First-principles data

tetragonal CaCrIrGe2 (space group I-4m2)
functional: PBEsol
ΔHf: -0.46 eV/atom

tetragonal K2AgBr7 (space group I4/mmm)
functional: LAK
ΔHf: -1.00 eV/atom

Ti4RuZn (space group P4/mmm)
functional: PBEsol
ΔHf: -0.34 eV/atom

triclinic C6Al2Cl10N2S4 (space group P-1)
functional: vdW-DF3-opt2
remark: doubtful: it includes the strain energy of another functional's geometry
ΔHf: -0.62 eV/atom

rhombohedral Ru3IrGa4 (space group R-3m)
functional: SevenNet-l3i5 (machine-learned potential)
ΔHf: -0.36 eV/atom

SnSe (space group Imm2)
functional: LDA
remark: doubtful: it includes the strain energy of another functional's geometry
ΔHf: -0.42 eV/atom
observed: SnSe (Pnma): formation enthalpy = -21.5 kcal/mol, or -0.466 eV/atom (298 K)

orthorhombic Hf3Ni (space group Cmcm)
functional: BEEF-vdW
remark: doubtful: it includes the strain energy of another functional's geometry
ΔHf: -0.23 eV/atom

trigonal Hf2MoSe3Te3 (space group P3m1)
functional: SevenNet-l3i5 (machine-learned potential)
remark: doubtful: it includes the strain energy of another functional's geometry
ΔHf: -0.79 eV/atom